Q: What does r²SCAN give for ZrTa2O6(O2) in F222?
A: The average voltage vs. Li down to 0.05 V is 1.23 V, the Li storage capacity down to 0.05 V is 553 mAh/g and the ΔV/V (Li half-cell, discharged to 0.05 V) is 54 %.

Q: What does r²SCAN give for the (111) surface of Ti2ON2 in Ibca?
A: The IP is 5.97 eV.